Calculations on the reaction O-Y(C5H5)2* + O3 → O-Y(C5H5)(C5H5O3)* (oxidant's insertion; following O-H* + YCp3 → O-Y(C5H5)2* + CpH; the grafted Y is bonded to one O and one OH of the surface) on α-cristobalite SiO2(101) with 4.9 Q3 silanols (single Si-OH) per nm² (surface cell area 1.63 nm²) with r2SCAN+rVV10 yield a length of the new C-O bond in the product (shorter of two) of 1.45 Å and a length of the new C-O bond in the product (longer of two) of 1.46 Å.